DFT results

Formula & Space group & Case & Method & Remark & Calculated direct gap E_g,dir [eV] \\
\hline
tetragonal BaMnAsBi & I-4m2 & lattice fixed to that of BaMnSbBi & HSE06 hybrid DFT & doubtful: the step to a band edge, which was taken from another method's bands, may not hold here & 0.598 \\
trigonal MgZn2S3 (magnesium zinc sulfide) & P3m1 & - & DFT (PBE) & - & 2.231 \\